Within r²SCAN+SOC, the neutral point defect V_Au in NiAuIn4 [P4/mmm] (24-atom cell) is found to have a N(E) within ~0.4 eV of EF of 0.418 states/eV per atom. Within DFT (r2SCAN), Pb substituting for Tl in LiTl2TiCl6 [R-3] (1 in 8) (remark: doubtful: the run may have ended in a false, metastable or unconverged electronic or spin state) is found to have a N(E) within ~0.4 eV of EF of 0.225 states/eV per atom, a spin polarization near the Fermi level of 99.82 % and a maximum site-projected spin moment of 1.069 μB. Within rev-vdW-DF2, the neutral point defect W_Mo in ordered W0.8Mo0.2 [I4/m] (25-atom cell) is found to have a N(E) within ~0.4 eV of EF of 0.531 states/eV per atom. Within r²SCAN+rVV10, TaS2 [R-3m] is found to have a N(E) within ~0.4 eV of EF of 0.460 states/eV per atom.